* a-SiO2 with OH coverage of 4.1 nm⁻², C atom (in C4H8O; bonded to H, O and C, and to O of the surface) of reacted butanal (inserted into a surface Si-O bond), coverage 0.69 × 10¹⁴ cm⁻²: r2SCAN+rVV10 (remark: one small patch, and a learned potential made the glass; the surface is metastable, as it has a lower form; other products may be lower) bond distance R(C–H) 1.10 angstrom, bond distance R(C–O) 1.43 angstrom, C–C bond length 1.51 angstrom, adsorbate–surface C–O bond length 1.41 angstrom, height above the topmost non-hydrogen atom of the adsorbate-free surface -1.0 angstrom